Calculated properties

Crystal	Case	Method	Remark	Result
loss of one H atom from adsorbed CH₃CC to the Ru(101̄1) surface, leaving CH₂CC* and H*	-	optB88-vdW//rev-vdW-DF2	not checked against measurements	ΔE_rxn (species adsorbed separately) 0.02 eV
bare Mo(110) surface	reaction Hf(OiPr)4 → Hf(OiPr)3* + OiPr* (Hf(OiPr)4 = tetraisopropoxohafnium), 1.54 nm² periodic slab model	optB88-vdW//r2SCAN+rVV10	not checked against measurements	reaction energy before product desorption, relative to the separated reactants, with the surface annealed -3.64 eV